| crystal | symmetry | case | theory | remark | result |
|---|---|---|---|---|---|
| AlMo(100) surface | P4/nmm | 6.4 Å thick film | HSEsol | - | theoretical band gap 0.00 eV |
| MoV2Se6 | C2/m | sheet, 1 ML | rVV10 | - | cleaving energy 0.47 J/m² |
| TlCaBr3 | P21/m | sheet, 1 ML | r2SCAN+rVV10 | - | ionization potential 6.73 eV |
| Sn2Pb2MgS5(11-20) surface | R3m | 6.0 Å thick film | DFT-PBEsol | - | surface formation energy 0.53 J/m² |
| MgCd3Te4 | Pm | neutral Mg vacancy, 32-atom cell | hybrid DFT (HSE06) | doubtful: a missing or small moment may come from starting with too little spin, or none | theoretical widest band gap in the vicinity of the Fermi level 1.790 eV |
| Sn2TaZrSe8 | P2/m | - | rVV10 | - | cell volume per atom 26.5 Å3/atom |
| Al3Pd2Sc3Si(10-10) surface | P-62m | 18.4 Å thick film | BLYP | doubtful: it includes the strain energy of another functional's geometry | surface formation energy 1.06 J/m² |
| Sn4ZrHfBa2O14 | C2 | - | MACE-MPA-0 (machine-learned potential) | - | polycrystalline shear wave velocity 2.229 km s⁻¹; Debye temperature derived from elastic moduli 290.5 K |
| Sn2VSe6 | R-3 | - | HSE12s | not the ground state; doubtful | theoretical band gap 0.00 eV |
| InSc4Y2N7 | C2/m | neutral missing Y atom, 42-site supercell, all Δμ = 0 relative to the elemental phases | hybrid DFT (HSE06) | doubtful: it includes the strain energy of another functional's geometry | defect formation enthalpy ΔH_f 10.83 eV |
| Ni2PtB | Cmcm | - | DFT (LDA) | - | density of states N(E) averaged over approximately E_F ± 0.2 eV 0.576 states/eV per atom |
| Sc2O2ClBr | Pmm2 | sheet, 2-layer-thick film | N12 | doubtful | EA 4.47 eV |
| Rh5Pt4 | I4/mmm | - | DFT (r2SCAN) | - | length of lattice vector a 8.199 angstrom; unit-cell parameter c 3.859 angstrom; density 16.58 g/cc; nearest-neighbor distance averaged over all atoms 2.699 angstrom; smallest interatomic separation 2.661 angstrom |
| AlGaZn2Zr2(11-20) surface | P-6m2 | 8.5 Å thick film | DFT-PBEsol | - | density of states N(E) averaged over approximately E_F ± 0.2 eV 0.627 states/eV per atom |
| Bi2Sc4O(100) surface | I4/mmm | 10.7 Å thick film | HISS | - | density of states N(E) averaged over approximately E_F ± 0.2 eV 0.531 states/eV per atom |
| GaIn2Mg6(10-10) surface | P-62m | 13.9 Å thick film | r2SCAN+SOC | - | work function Φ 3.96 eV |
| BiRu2Sc(110) surface | Fm-3m | 9.1 Å thick film | DFT (r2SCAN) | - | work function Φ 3.99 eV |
| TaMo2 | P4/mmm | (110) surface, 4.5 Å film | vdW-DF3-opt1 | - | density of states N(E) averaged over approximately E_F ± 0.2 eV 1.222 states/eV per atom |
| NbPd4 | I4/m | - | SevenNet-l3i5 (machine-learned potential) | - | elastic tensor component C44 79.06 GPa; polycrystalline Poisson's ratio ν (Hill average) 0.373; longitudinal sound speed in the polycrystalline material 5.004 km s⁻¹; polycrystalline shear wave velocity 2.248 km s⁻¹; Debye temperature derived from elastic moduli 301.1 K |
| Au3Hf2(110) surface | P4/nmm | 9.9 Å thick film | DFT-PBEsol | - | surface formation energy 1.53 J/m² |
| La2Y3LuO9 | P3m1 | neutral O vacancy (site 5 of 9), 45-atom cell, from the pure elements | r2SCAN+D3(BJ)-ATM | doubtful: it includes the strain energy of another functional's geometry | defect formation enthalpy ΔH_f 7.04 eV |
| ZrTeS4 | - | neutral missing Te atom in a sheet, cell size N_atoms = 36 | DFT-PBEsol | - | theoretical widest band gap in the vicinity of the Fermi level 1.068 eV; theoretical occupied-unoccupied gap 0.000 eV |
| ZrRu2Si2 | I4/mmm | neutral Si vacancy, 25-atom cell | DFT-PBEsol | - | density of states N(E) averaged over approximately E_F ± 0.4 eV 0.561 states/eV per atom |
| Pd3NiSe8 | C2/m | - | DFT (LDA) | - | density of states N(E) averaged over approximately E_F ± 0.4 eV 0.437 states/eV per atom |